Relaxed structures from a DFT study of La on Ga's site in GaAl3P4 (P-43m)

They can include metastable forms and reference structures, such as a clean host or a free molecule. Learned potentials proposed many of the starting structures, and made any amorphous part.

A periodic cell (Al18Ga5LaP24), relaxed in r2SCAN with forces of up to 0.41 eV/Å left:
48
Lattice="-5.4726 -5.4726 5.4726 -5.4726 5.4726 5.4726 -5.4726 0 -10.9453" pbc="T T T"
P -6.803 1.33 -6.891
P -9.598 -1.382 -6.815
La -10.941 -5.356 -5.47
Al -8.12 -2.654 -5.458
Ga -5.433 0.014 -5.522
Al -8.146 2.673 -5.493
P -6.767 -1.301 -4.106
P -9.564 1.367 -4.114
P -12.518 3.849 -3.898
P -9.302 -3.843 -3.847
Al -13.616 -0.026 -2.776
Al -2.8 0.012 -2.83
Al -10.918 -2.653 -2.672
Al -5.458 -2.723 -2.738
Al -8.195 0.013 -2.746
Al -10.936 2.658 -2.675
P -4.075 -1.37 -1.39
P -6.83 1.392 -1.401
P -9.552 4.093 -1.389
P -6.798 -4.071 -1.322
P -9.568 -1.293 -1.324
P -12.319 1.328 -1.315
Ga -5.458 0.017 -0.077
Al -8.198 -2.698 -0.01
Al -8.199 2.731 -0.012
Ga -10.938 0.016 0.056
P -9.6 -4.069 1.3
P -6.832 -1.288 1.303
P -4.081 1.334 1.299
P -12.323 -1.37 1.366
P -9.565 1.392 1.378
P -6.846 4.092 1.365
Al -5.479 -2.65 2.649
Al -10.941 -2.721 2.716
Al -8.205 0.014 2.729
Al -5.46 2.671 2.666
Al -13.597 0.012 2.806
Al -2.791 -0.025 2.764
P -7.089 -3.846 3.822
P -3.914 3.89 3.907
P -9.629 -1.306 4.089
P -6.832 1.367 4.094
Al -8.273 -2.656 5.436
Ga -10.965 0.013 5.502
Ga -5.463 0.008 5.463
Al -8.267 2.659 5.467
P -6.8 -1.38 6.797
P -9.601 1.326 6.876

A periodic cell (Al18Ga5LaP24, charge +2), relaxed in r2SCAN with forces of up to 0.20 eV/Å left:
48
Lattice="-5.4726 -5.4726 5.4726 -5.4726 5.4726 5.4726 -5.4726 0 -10.9453" pbc="T T T"
P -6.882 1.319 -6.855
P -9.605 -1.47 -6.796
La -10.962 -4.791 -5.455
Al -8.059 -2.698 -5.474
Ga -5.469 -0.011 -5.526
Al -8.243 2.709 -5.483
P -6.776 -1.342 -4.071
P -9.582 1.327 -4.115
P -12.337 4.035 -4.068
P -9.164 -3.816 -3.659
Al -2.853 -0.113 -2.89
Al -8.205 0.002 -2.757
Al -5.488 2.707 -2.769
Al -13.653 -0.096 -2.747
Al -10.944 2.688 -2.747
Al -10.973 -2.677 -2.589
P -4.087 -1.397 -1.363
P -12.305 1.307 -1.373
P -6.839 1.356 -1.387
P -9.584 4.049 -1.356
P -6.788 -4.088 -1.3
P -9.553 -1.315 -1.328
Ga -5.456 0.005 -0.061
Al -8.206 -2.73 -0.006
Al -8.206 2.687 -0.005
Ga -10.95 0.003 0.057
P -9.627 -4.092 1.281
P -6.859 -1.325 1.329
P -6.832 4.051 1.347
P -12.327 -1.402 1.356
P -4.108 1.312 1.372
P -9.572 1.36 1.381
Al -5.432 -2.687 2.59
Al -2.766 -0.1 2.743
Al -8.207 0.002 2.748
Al -5.471 2.697 2.745
Al -10.922 2.712 2.755
Al -13.559 -0.12 2.879
P -7.245 -3.816 3.66
P -9.643 -1.339 4.058
P -6.83 1.325 4.107
P -4.09 4.053 4.07
Al -8.359 -2.69 5.462
Ga -10.95 -0.014 5.511
Ga -5.471 -0.029 5.471
Al -8.177 2.701 5.47
P -6.809 -1.474 6.791
P -9.535 1.314 6.841

A periodic cell (Al18Ga5LaP24, charge +2, atomic moments summing to 1.1 μB), relaxed in r2SCAN with forces of up to 0.20 eV/Å left:
48
Lattice="-5.4726 -5.4726 5.4726 -5.4726 5.4726 5.4726 -5.4726 0 -10.9453" pbc="T T T"
P -6.837 1.318 -6.867
P -9.605 -1.428 -6.809
Al -8.066 -2.658 -5.5
Ga -5.447 -0.016 -5.519
Al -8.2 2.677 -5.478
P -6.768 -1.326 -4.077
P -9.576 1.329 -4.113
P -12.391 3.955 -4.023
P -9.162 -3.758 -3.694
Al -2.835 -0.113 -2.844
Al -13.658 -0.071 -2.749
Al -8.2 0.004 -2.745
Al -10.938 2.665 -2.722
Al -5.491 2.718 -2.747
Al -10.967 -2.648 -2.606
P -4.098 -1.404 -1.354
P -12.316 1.309 -1.359
P -6.84 1.361 -1.383
P -9.576 4.055 -1.368
P -6.812 -4.088 -1.334
P -9.554 -1.307 -1.313
Ga -5.456 0.014 -0.056
Al -8.207 -2.73 -0.006
Al -8.207 2.696 -0.004
Ga -10.952 0.012 0.053
P -9.601 -4.089 1.325
P -12.315 -1.405 1.348
P -6.858 -1.312 1.307
P -4.091 1.314 1.355
P -9.572 1.364 1.378
P -6.839 4.055 1.359
Al -5.439 -2.655 2.599
Al -2.761 -0.074 2.748
Al -8.211 0.004 2.735
Al -10.922 2.72 2.74
Al -5.474 2.673 2.72
Al -13.578 -0.111 2.836
P -7.249 -3.758 3.681
P -4.037 3.974 4.029
P -9.648 -1.322 4.065
P -6.835 1.328 4.104
La -5.494 -5.048 5.491
Al -8.351 -2.653 5.483
Ga -10.97 -0.017 5.507
Ga -5.473 -0.015 5.472
Al -8.218 2.669 5.468
P -6.814 -1.432 6.803
P -9.578 1.313 6.853

A periodic cell (Al18Ga5LaP24, charge -2), relaxed in r2SCAN with forces of up to 0.19 eV/Å left:
48
Lattice="-5.4726 -5.4726 5.4726 -5.4726 5.4726 5.4726 -5.4726 0 -10.9453" pbc="T T T"
P -6.853 1.286 -6.854
P -9.577 -1.458 -6.838
La -10.377 -4.853 -6.029
Ga -5.441 0.009 -5.525
Al -8.156 2.641 -5.439
Al -8.117 -2.661 -5.332
P -4.155 1.381 -4.165
P -12.205 4.177 -4.194
P -6.776 -1.288 -4.053
P -9.611 1.351 -4.098
P -9.319 -3.894 -3.7
Al -13.57 -0.151 -2.814
Al -2.84 -0.023 -2.805
Al -10.992 2.768 -2.755
Al -5.484 -2.757 -2.694
Al -8.24 0.031 -2.724
Al -5.483 2.722 -2.749
Al -10.955 -2.694 -2.608
P -4.099 -1.406 -1.363
P -6.86 1.394 -1.391
P -9.569 4.048 -1.351
P -6.805 -4.083 -1.274
P -9.598 -1.29 -1.312
P -12.374 1.35 -1.341
Ga -5.477 0.013 -0.086
Al -8.247 -2.732 -0.003
Ga -10.96 0.053 0.044
Al -8.209 2.703 0.021
P -6.889 -1.278 1.301
P -4.133 1.289 1.33
P -12.333 -1.367 1.374
P -9.592 1.394 1.405
P -6.843 4.096 1.381
Al -5.595 -2.644 2.638
Al -2.719 -0.113 2.672
Al -5.513 2.634 2.683
Al -8.238 0.018 2.765
Al -13.608 -0.028 2.872
P -7.216 -3.877 3.841
P -3.883 3.764 3.877
P -9.65 -1.316 4.104
P -6.867 1.348 4.137
Ga -5.439 -0.043 5.43
Al -8.336 -2.692 5.467
Ga -10.933 0.041 5.527
Al -8.182 2.781 5.544
P -6.77 -1.446 6.764
P -9.571 1.342 6.935

A periodic cell (Al18Ga5LaP24, charge -1, atomic moments summing to 0.2 μB), relaxed in r2SCAN with forces of up to 0.25 eV/Å left:
48
Lattice="-5.4726 -5.4726 5.4726 -5.4726 5.4726 5.4726 -5.4726 0 -10.9453" pbc="T T T"
P -9.378 3.907 -7.024
P -6.81 1.33 -6.892
Al -8.123 -2.672 -5.467
Ga -5.436 0.022 -5.521
Al -8.141 2.669 -5.487
P -6.774 -1.305 -4.113
P -9.567 1.366 -4.117
P -9.296 -3.856 -3.852
P -12.527 3.844 -3.873
Al -13.618 -0.017 -2.775
Al -8.192 0.024 -2.75
Al -2.79 -0.001 -2.822
Al -10.918 -2.668 -2.681
Al -5.464 -2.722 -2.745
Al -10.927 2.65 -2.672
P -4.074 -1.373 -1.39
P -6.83 1.395 -1.402
P -9.551 4.098 -1.391
P -6.791 -4.067 -1.316
P -9.563 -1.299 -1.334
P -12.309 1.323 -1.317
Ga -5.458 0.013 -0.078
Al -8.201 -2.699 -0.012
Al -8.202 2.731 -0.02
Ga -10.929 0.017 0.054
P -9.599 -4.071 1.305
P -6.831 -1.289 1.302
P -4.085 1.345 1.302
P -12.315 -1.368 1.367
P -9.561 1.394 1.378
P -6.848 4.09 1.363
Al -5.475 -2.643 2.649
Al -10.942 -2.722 2.711
Al -8.197 0.005 2.729
Al -5.46 2.696 2.68
Al -13.586 0.02 2.811
Al -2.801 -0.02 2.761
P -7.09 -3.84 3.814
P -4.13 -1.379 4.13
P -9.627 -1.305 4.082
P -6.832 1.369 4.093
Al -8.269 -2.648 5.43
La -5.519 -5.38 5.503
Ga -10.962 0.002 5.5
Ga -5.473 0.002 5.46
Al -8.255 2.675 5.466
P -6.809 -1.38 6.799
P -9.599 1.33 6.866

A periodic cell (Al18Ga5LaP24, charge +1, atomic moments summing to 0.5 μB), relaxed in r2SCAN with forces of up to 0.17 eV/Å left:
48
Lattice="-5.4726 -5.4726 5.4726 -5.4726 5.4726 5.4726 -5.4726 0 -10.9453" pbc="T T T"
P -6.853 1.332 -6.887
P -9.599 -1.438 -6.816
Al -8.064 -2.66 -5.482
Ga -5.452 0.015 -5.54
Al -8.21 2.701 -5.494
La -10.944 -4.949 -5.415
P -6.759 -1.313 -4.095
P -9.573 1.337 -4.122
P -9.15 -3.773 -3.688
Al -2.839 -0.07 -2.876
Al -13.646 -0.068 -2.753
Al -8.196 0.007 -2.756
Al -10.939 2.682 -2.736
Al -10.943 -2.65 -2.615
P -4.086 -1.385 -1.376
P -12.305 1.322 -1.358
P -6.835 1.379 -1.404
P -9.572 4.069 -1.381
P -6.783 -4.087 -1.306
P -9.554 -1.296 -1.318
Ga -5.457 0.022 -0.071
Al -8.196 -2.72 -0.007
Al -8.202 2.71 -0.016
Ga -10.938 0.023 0.058
P -9.614 -4.088 1.282
P -12.317 -1.388 1.348
P -6.836 -1.306 1.304
P -4.095 1.331 1.341
P -6.837 4.067 1.348
P -9.562 1.381 1.383
Al -5.462 -2.679 2.607
Al -10.946 -2.746 2.701
Al -2.771 -0.072 2.734
Al -8.201 -0.001 2.73
Al -10.925 2.731 2.747
Al -5.471 2.693 2.715
Al -13.552 -0.077 2.857
P -7.187 -3.844 3.717
P -4.052 4.013 4.031
P -9.635 -1.323 4.068
P -6.83 1.335 4.096
Al -8.322 -2.68 5.436
Ga -10.944 -0.001 5.509
Ga -5.469 -0.021 5.464
Al -8.209 2.687 5.457
P -6.81 -1.442 6.796
P -9.553 1.326 6.852
P -6.912 3.978 6.907

A periodic cell (Al18Ga5LaP24, charge +1, net moment 1 μB), relaxed in HSE06:
48
Lattice="-5.4726 -5.4726 5.4726 -5.4726 5.4726 5.4726 -5.4726 0 -10.9453" pbc="T T T"
P -6.861 1.323 -6.889
Al -8.073 -2.666 -5.498
Ga -5.456 0.014 -5.537
Al -8.208 2.704 -5.5
La -10.928 -4.955 -5.409
P -6.772 -1.322 -4.096
P -9.573 1.351 -4.123
P -9.152 -3.771 -3.687
Al -2.833 -0.065 -2.869
Al -13.65 -0.075 -2.754
Al -8.201 0.012 -2.761
Al -10.944 2.686 -2.736
Al -10.96 -2.654 -2.62
P -4.086 -1.387 -1.377
P -12.305 1.314 -1.365
P -6.838 1.378 -1.406
P -9.575 4.068 -1.379
P -6.786 -4.081 -1.311
P -9.554 -1.305 -1.329
Ga -5.461 0.017 -0.07
Al -8.198 -2.72 -0.005
Al -8.2 2.712 -0.014
Ga -10.939 0.017 0.052
P -9.612 -4.091 1.288
P -12.316 -1.394 1.349
P -6.836 -1.311 1.312
P -4.095 1.327 1.34
P -9.559 1.376 1.38
P -6.835 4.068 1.351
Al -5.459 -2.683 2.615
Al -10.942 -2.746 2.706
Al -2.774 -0.079 2.728
Al -8.196 0.004 2.735
Al -10.923 2.731 2.74
Al -5.462 2.699 2.713
Al -13.551 -0.08 2.857
P -7.17 -3.854 3.736
P -4.062 4.023 4.044
P -4.132 -1.428 4.13
P -9.627 -1.324 4.071
P -6.828 1.352 4.095
Al -8.316 -2.684 5.442
Ga -10.945 0 5.508
Ga -5.47 -0.009 5.463
Al -8.21 2.692 5.463
P -6.81 -1.431 6.791
P -9.551 1.323 6.854
P -6.899 3.99 6.896

A periodic cell (Al18Ga5LaP24), relaxed in HSE06 with forces of up to 0.16 eV/Å left:
48
Lattice="-5.4726 -5.4726 5.4726 -5.4726 5.4726 5.4726 -5.4726 0 -10.9453" pbc="T T T"
P -6.803 1.331 -6.892
P -9.6 -1.377 -6.816
La -10.944 -5.367 -5.467
Al -8.123 -2.656 -5.463
Ga -5.432 0.015 -5.522
Al -8.147 2.674 -5.493
P -6.77 -1.303 -4.111
P -9.566 1.371 -4.114
P -9.312 -3.85 -3.858
P -12.503 3.868 -3.911
Al -13.62 -0.022 -2.774
Al -8.197 0.013 -2.751
Al -2.796 0.011 -2.824
Al -10.919 -2.653 -2.674
Al -5.46 -2.721 -2.738
Al -10.938 2.663 -2.679
P -4.074 -1.372 -1.388
P -6.834 1.393 -1.404
P -9.553 4.092 -1.389
P -6.802 -4.072 -1.326
P -9.567 -1.294 -1.326
P -12.314 1.327 -1.316
Ga -5.459 0.018 -0.078
Al -8.198 -2.699 -0.01
Al -8.2 2.73 -0.011
Ga -10.936 0.015 0.06
P -9.595 -4.07 1.305
P -6.829 -1.292 1.304
P -4.081 1.332 1.3
P -12.323 -1.373 1.368
P -9.563 1.393 1.383
P -6.848 4.09 1.367
Al -10.939 -2.722 2.717
Al -5.477 -2.654 2.652
Al -8.2 0.013 2.73
Al -5.46 2.672 2.665
Al -13.602 0.011 2.802
Al -2.788 -0.025 2.762
P -7.079 -3.854 3.836
P -3.922 3.896 3.914
P -9.625 -1.306 4.088
P -6.832 1.371 4.094
Al -8.273 -2.657 5.439
Ga -10.968 0.011 5.5
Ga -5.466 0.01 5.465
Al -8.261 2.665 5.471
P -6.805 -1.377 6.802
P -9.601 1.326 6.869

A periodic cell (Al18Ga5LaP24, charge +2, net moment 2 μB), relaxed in HSE06:
48
Lattice="-5.4726 -5.4726 5.4726 -5.4726 5.4726 5.4726 -5.4726 0 -10.9453" pbc="T T T"
P -6.845 1.311 -6.864
P -9.606 -1.419 -6.808
Al -8.067 -2.662 -5.518
Ga -5.445 -0.014 -5.515
Al -8.205 2.682 -5.483
P -6.779 -1.333 -4.081
P -9.575 1.339 -4.112
P -12.374 3.975 -4.041
P -9.167 -3.754 -3.701
Al -2.832 -0.117 -2.842
Al -13.659 -0.075 -2.746
Al -8.207 0.003 -2.748
Al -10.942 2.669 -2.725
Al -5.488 2.716 -2.744
Al -10.984 -2.655 -2.608
P -4.099 -1.409 -1.354
P -12.311 1.302 -1.363
P -6.846 1.36 -1.388
P -9.579 4.053 -1.369
P -6.821 -4.091 -1.344
P -9.557 -1.321 -1.323
Ga -5.463 0.008 -0.058
Al -8.207 -2.734 -0.005
Al -8.207 2.697 -0.004
Ga -10.946 0.006 0.054
P -9.593 -4.093 1.334
P -12.314 -1.411 1.349
P -6.856 -1.325 1.319
P -4.096 1.307 1.358
P -9.566 1.362 1.382
P -6.834 4.052 1.36
Al -5.422 -2.661 2.601
Al -2.759 -0.078 2.744
Al -8.206 0.004 2.74
Al -10.925 2.717 2.737
Al -5.468 2.678 2.723
Al -13.58 -0.115 2.832
P -7.243 -3.754 3.688
P -4.056 3.997 4.048
P -9.638 -1.329 4.071
P -6.835 1.339 4.103
La -5.492 -5.017 5.49
Al -8.349 -2.657 5.501
Ga -10.973 -0.014 5.502
Ga -5.473 -0.006 5.471
Al -8.215 2.672 5.472
P -6.812 -1.424 6.803
P -9.57 1.305 6.851

A periodic cell (Al18Ga5LaP24, charge +2), relaxed in HSE06:
48
Lattice="-5.4726 -5.4726 5.4726 -5.4726 5.4726 5.4726 -5.4726 0 -10.9453" pbc="T T T"
P -6.887 1.315 -6.862
P -9.605 -1.454 -6.798
La -10.961 -4.817 -5.453
Al -8.06 -2.693 -5.503
Ga -5.474 -0.016 -5.535
Al -8.238 2.713 -5.488
P -4.165 1.37 -4.19
P -6.786 -1.347 -4.072
P -9.583 1.341 -4.119
P -12.322 4.049 -4.092
P -9.148 -3.795 -3.663
Al -2.865 -0.11 -2.892
Al -8.21 0.008 -2.76
Al -10.948 2.697 -2.754
Al -5.487 2.7 -2.758
Al -13.656 -0.102 -2.742
Al -10.984 -2.676 -2.597
P -4.091 -1.404 -1.365
P -12.3 1.302 -1.384
P -6.842 1.347 -1.381
P -9.582 4.049 -1.364
P -9.545 -1.327 -1.335
Ga -5.457 -0.006 -0.051
Al -8.207 -2.747 -0.006
Ga -10.952 -0.005 0.049
Al -8.206 2.691 -0.004
P -6.868 -1.339 1.337
P -12.322 -1.408 1.358
P -4.111 1.307 1.381
P -9.569 1.352 1.375
P -6.834 4.05 1.357
Al -5.417 -2.685 2.596
Al -2.763 -0.105 2.738
Al -10.923 2.706 2.745
Al -8.203 0.008 2.751
Al -5.464 2.707 2.751
Al -13.547 -0.117 2.881
P -7.257 -3.795 3.66
P -9.633 -1.343 4.06
P -6.829 1.34 4.11
P -4.106 4.07 4.095
P -12.252 1.375 4.171
Al -8.357 -2.686 5.489
Ga -10.947 -0.02 5.52
Ga -5.473 -0.021 5.471
Al -8.183 2.705 5.476
P -6.809 -1.46 6.795
P -9.53 1.309 6.846

A periodic cell (Al18Ga5LaP24, charge -2), relaxed in HSE06:
48
Lattice="-5.4726 -5.4726 5.4726 -5.4726 5.4726 5.4726 -5.4726 0 -10.9453" pbc="T T T"
P -6.864 1.282 -6.862
P -9.573 -1.47 -6.837
La -10.417 -4.894 -5.995
Ga -5.441 0.012 -5.536
Al -8.156 2.642 -5.435
Al -8.115 -2.666 -5.333
P -4.146 1.374 -4.168
P -12.187 4.201 -4.217
P -6.772 -1.281 -4.057
P -9.625 1.363 -4.099
P -9.334 -3.89 -3.709
Al -13.575 -0.152 -2.806
Al -2.833 -0.023 -2.797
Al -5.472 2.719 -2.75
Al -11.011 2.779 -2.764
Al -8.248 0.036 -2.734
Al -10.962 -2.688 -2.602
P -4.094 -1.412 -1.363
P -6.855 1.388 -1.399
P -9.573 4.044 -1.364
P -6.802 -4.092 -1.282
P -9.596 -1.287 -1.309
P -12.377 1.352 -1.346
Ga -5.472 0.01 -0.084
Al -8.241 -2.737 -0.009
Ga -10.964 0.056 0.046
Al -8.208 2.699 0.011
P -6.888 -1.278 1.3
P -4.128 1.283 1.34
P -12.327 -1.371 1.377
P -9.584 1.392 1.405
P -6.849 4.096 1.377
Al -5.591 -2.648 2.641
Al -2.713 -0.132 2.668
Al -5.517 2.64 2.68
Al -8.227 0.022 2.773
Al -10.957 2.713 2.773
Al -13.615 -0.027 2.86
P -7.211 -3.871 3.853
P -3.892 3.767 3.887
P -9.651 -1.31 4.107
P -6.862 1.36 4.146
Ga -5.436 -0.049 5.425
Al -8.343 -2.687 5.476
Ga -10.929 0.048 5.54
Al -8.172 2.791 5.553
P -6.769 -1.444 6.764
P -9.557 1.35 6.943

A periodic cell (Al18Ga5LaP24, charge -1, net moment 1 μB), relaxed in HSE06:
48
Lattice="-5.4726 -5.4726 5.4726 -5.4726 5.4726 5.4726 -5.4726 0 -10.9453" pbc="T T T"
P -9.385 3.919 -7.006
P -6.812 1.328 -6.897
P -9.601 -1.379 -6.813
Al -8.122 -2.677 -5.469
Ga -5.434 0.029 -5.521
Al -8.137 2.668 -5.487
P -6.776 -1.305 -4.117
P -9.571 1.37 -4.121
P -9.316 -3.877 -3.876
P -12.514 3.857 -3.88
Al -13.621 -0.02 -2.772
Al -8.195 0.028 -2.757
Al -2.78 -0.002 -2.812
Al -10.916 -2.673 -2.684
Al -5.466 -2.722 -2.747
Al -10.925 2.654 -2.671
P -4.076 -1.374 -1.39
P -6.832 1.393 -1.405
P -9.549 4.099 -1.389
P -6.795 -4.068 -1.322
P -9.563 -1.3 -1.338
P -12.305 1.319 -1.319
Ga -5.458 0.012 -0.075
Al -8.203 -2.703 -0.014
Al -8.202 2.726 -0.02
Ga -10.925 0.016 0.058
P -9.592 -4.074 1.313
P -6.833 -1.294 1.303
P -4.085 1.348 1.304
P -12.315 -1.371 1.369
P -9.556 1.392 1.385
P -6.85 4.088 1.363
Al -10.941 -2.726 2.712
Al -5.471 -2.642 2.651
Al -8.189 0.006 2.736
Al -5.457 2.706 2.684
Al -13.592 0.022 2.803
Al -2.803 -0.023 2.758
P -7.079 -3.843 3.827
P -9.629 -1.303 4.081
P -6.829 1.38 4.093
Al -8.27 -2.642 5.432
La -5.535 -5.39 5.495
Ga -10.965 0.005 5.501
Ga -5.478 0 5.457
Al -8.252 2.684 5.468
P -6.81 -1.38 6.804
P -9.596 1.331 6.865

A periodic cell (Al18Ga5LaP24, charge +1, net moment 1 μB), relaxed in DD-RSH-CAM:
48
Lattice="-5.4726 -5.4726 5.4726 -5.4726 5.4726 5.4726 -5.4726 0 -10.9453" pbc="T T T"
P -6.865 1.327 -6.892
Al -8.075 -2.669 -5.497
Ga -5.457 0.014 -5.537
Al -8.209 2.705 -5.499
La -10.93 -4.947 -5.411
P -6.775 -1.326 -4.093
P -9.57 1.355 -4.12
P -9.152 -3.773 -3.686
Al -2.834 -0.068 -2.869
Al -13.65 -0.075 -2.752
Al -8.201 0.011 -2.761
Al -10.943 2.688 -2.737
Al -10.96 -2.657 -2.622
P -4.084 -1.391 -1.378
P -12.308 1.318 -1.369
P -6.842 1.38 -1.408
P -9.572 4.065 -1.381
P -6.788 -4.079 -1.315
P -9.551 -1.309 -1.333
Ga -5.461 0.018 -0.068
Al -8.198 -2.722 -0.005
Al -8.2 2.712 -0.014
Ga -10.939 0.017 0.052
P -9.609 -4.088 1.291
P -6.839 -1.315 1.315
P -4.092 1.33 1.345
P -12.319 -1.397 1.351
P -9.555 1.379 1.383
P -6.837 4.065 1.353
Al -5.456 -2.685 2.616
Al -10.943 -2.747 2.706
Al -2.772 -0.078 2.728
Al -8.195 0.003 2.735
Al -10.923 2.73 2.74
Al -5.463 2.7 2.714
Al -13.552 -0.081 2.856
P -7.174 -3.852 3.732
P -4.064 4.025 4.046
P -4.128 -1.43 4.127
P -9.624 -1.328 4.068
P -6.831 1.355 4.092
Al -8.314 -2.686 5.444
Ga -10.943 0 5.508
Ga -5.469 -0.008 5.463
Al -8.208 2.693 5.463
P -6.813 -1.434 6.794
P -9.546 1.327 6.857
P -6.896 3.993 6.893

A periodic cell (Al18Ga5LaP24), relaxed in DD-RSH-CAM with forces of up to 0.24 eV/Å left:
48
Lattice="-5.4726 -5.4726 5.4726 -5.4726 5.4726 5.4726 -5.4726 0 -10.9453" pbc="T T T"
P -6.808 1.335 -6.895
P -9.596 -1.381 -6.819
La -10.943 -5.364 -5.469
Al -8.123 -2.657 -5.464
Ga -5.432 0.015 -5.523
Al -8.148 2.674 -5.492
P -6.774 -1.307 -4.106
P -9.563 1.374 -4.11
P -9.311 -3.849 -3.857
P -12.506 3.864 -3.907
Al -13.62 -0.021 -2.773
Al -8.197 0.013 -2.751
Al -2.795 0.011 -2.823
Al -10.92 -2.654 -2.675
Al -5.459 -2.721 -2.739
Al -10.938 2.663 -2.678
P -4.07 -1.376 -1.392
P -6.838 1.396 -1.407
P -9.549 4.088 -1.393
P -6.806 -4.068 -1.331
P -9.563 -1.298 -1.33
P -12.318 1.33 -1.319
Ga -5.459 0.018 -0.078
Al -8.198 -2.699 -0.01
Al -8.2 2.731 -0.011
Ga -10.936 0.014 0.059
P -9.592 -4.067 1.309
P -6.833 -1.296 1.308
P -4.077 1.336 1.305
P -12.327 -1.377 1.371
P -9.559 1.396 1.386
P -6.851 4.087 1.37
Al -10.94 -2.722 2.717
Al -5.476 -2.655 2.653
Al -8.2 0.013 2.73
Al -5.46 2.673 2.666
Al -13.602 0.011 2.801
Al -2.788 -0.024 2.762
P -7.08 -3.852 3.834
P -3.92 3.895 3.913
P -9.622 -1.31 4.084
P -6.836 1.375 4.091
Al -8.272 -2.658 5.44
Ga -10.968 0.011 5.499
Ga -5.466 0.01 5.465
Al -8.261 2.665 5.47
P -6.809 -1.381 6.806
P -9.598 1.33 6.873

A periodic cell (Al18Ga5LaP24, charge +2, net moment 2 μB), relaxed in DD-RSH-CAM:
48
Lattice="-5.4726 -5.4726 5.4726 -5.4726 5.4726 5.4726 -5.4726 0 -10.9453" pbc="T T T"
P -6.849 1.315 -6.866
P -9.602 -1.422 -6.811
Al -8.069 -2.664 -5.517
Ga -5.446 -0.013 -5.514
Al -8.206 2.683 -5.482
P -6.782 -1.337 -4.077
P -9.572 1.342 -4.109
P -12.372 3.976 -4.042
P -9.167 -3.754 -3.701
Al -2.83 -0.119 -2.839
Al -13.661 -0.074 -2.745
Al -8.207 0.002 -2.748
Al -10.941 2.671 -2.726
Al -5.488 2.716 -2.744
Al -10.984 -2.657 -2.61
P -4.097 -1.413 -1.356
P -12.314 1.306 -1.367
P -6.849 1.362 -1.39
P -9.577 4.05 -1.371
P -6.824 -4.088 -1.349
P -9.554 -1.324 -1.326
Ga -5.463 0.009 -0.056
Al -8.207 -2.735 -0.005
Al -8.207 2.696 -0.004
Ga -10.946 0.007 0.053
P -9.589 -4.09 1.34
P -6.859 -1.328 1.322
P -12.316 -1.415 1.351
P -4.093 1.31 1.362
P -9.563 1.365 1.385
P -6.836 4.048 1.362
Al -5.422 -2.662 2.603
Al -2.758 -0.077 2.743
Al -8.206 0.003 2.74
Al -10.925 2.717 2.736
Al -5.469 2.679 2.724
Al -13.582 -0.117 2.83
P -7.244 -3.755 3.687
P -4.057 3.998 4.049
P -9.634 -1.333 4.067
P -6.838 1.342 4.099
La -5.492 -5.011 5.489
Al -8.347 -2.659 5.501
Ga -10.972 -0.014 5.502
Ga -5.473 -0.005 5.471
Al -8.214 2.674 5.471
P -6.815 -1.427 6.807
P -9.566 1.309 6.853

A periodic cell (Al18Ga5LaP24, charge +2), relaxed in DD-RSH-CAM:
48
Lattice="-5.4726 -5.4726 5.4726 -5.4726 5.4726 5.4726 -5.4726 0 -10.9453" pbc="T T T"
P -6.897 1.319 -6.864
P -9.601 -1.46 -6.801
La -10.961 -4.794 -5.453
Al -8.061 -2.697 -5.501
Ga -5.478 -0.016 -5.536
Al -8.242 2.718 -5.489
P -4.164 1.372 -4.189
P -6.791 -1.353 -4.066
P -9.58 1.345 -4.116
P -12.315 4.058 -4.099
P -9.144 -3.799 -3.658
Al -2.867 -0.112 -2.895
Al -8.211 0.008 -2.761
Al -10.948 2.702 -2.757
Al -5.487 2.698 -2.759
Al -13.657 -0.104 -2.74
Al -10.985 -2.681 -2.598
P -4.088 -1.407 -1.368
P -12.302 1.307 -1.392
P -6.846 1.349 -1.384
P -9.58 4.044 -1.366
P -9.54 -1.333 -1.341
Al -8.207 -2.749 -0.006
Ga -10.952 -0.006 0.047
Ga -5.457 -0.006 -0.049
Al -8.206 2.69 -0.004
P -6.873 -1.345 1.343
P -12.325 -1.412 1.361
P -4.109 1.311 1.389
P -9.565 1.354 1.378
P -6.836 4.046 1.359
Al -5.416 -2.69 2.598
Al -2.762 -0.108 2.736
Al -10.923 2.704 2.746
Al -8.202 0.009 2.752
Al -5.464 2.711 2.755
Al -13.545 -0.12 2.883
P -7.26 -3.799 3.655
P -9.628 -1.349 4.054
P -6.831 1.345 4.107
P -4.112 4.079 4.101
P -12.254 1.377 4.169
Al -8.356 -2.69 5.488
Ga -10.943 -0.02 5.521
Ga -5.473 -0.022 5.471
Al -8.178 2.71 5.476
P -6.813 -1.467 6.798
P -9.521 1.313 6.848

A periodic cell (Al18Ga5LaP24, charge -2), relaxed in DD-RSH-CAM:
48
Lattice="-5.4726 -5.4726 5.4726 -5.4726 5.4726 5.4726 -5.4726 0 -10.9453" pbc="T T T"
P -6.867 1.285 -6.866
P -9.569 -1.473 -6.841
La -10.414 -4.894 -5.999
Ga -5.44 0.012 -5.536
Al -8.156 2.641 -5.434
Al -8.117 -2.666 -5.331
P -12.182 4.205 -4.221
P -6.773 -1.284 -4.053
P -9.624 1.367 -4.096
P -9.335 -3.89 -3.707
Al -13.577 -0.153 -2.806
Al -2.832 -0.024 -2.796
Al -5.473 2.717 -2.75
Al -11.013 2.782 -2.766
Al -8.249 0.035 -2.734
Al -10.963 -2.688 -2.601
P -4.092 -1.416 -1.365
P -12.382 1.357 -1.351
P -6.859 1.389 -1.402
P -9.57 4.04 -1.367
P -6.805 -4.091 -1.286
P -9.593 -1.291 -1.31
Ga -5.471 0.011 -0.084
Al -8.241 -2.739 -0.009
Ga -10.966 0.058 0.044
Al -8.208 2.698 0.012
P -9.615 -4.097 1.309
P -6.891 -1.281 1.302
P -4.124 1.286 1.343
P -12.329 -1.373 1.378
P -9.58 1.393 1.407
P -6.851 4.093 1.378
Al -5.592 -2.649 2.643
Al -2.711 -0.132 2.666
Al -5.518 2.64 2.68
Al -8.227 0.021 2.774
Al -10.956 2.712 2.773
Al -13.616 -0.028 2.859
P -7.214 -3.87 3.855
P -3.892 3.764 3.888
P -9.65 -1.314 4.104
P -6.865 1.364 4.144
Ga -5.436 -0.047 5.424
Al -8.343 -2.686 5.478
Ga -10.927 0.049 5.54
Al -8.171 2.793 5.554
P -6.771 -1.447 6.767
P -9.553 1.355 6.947
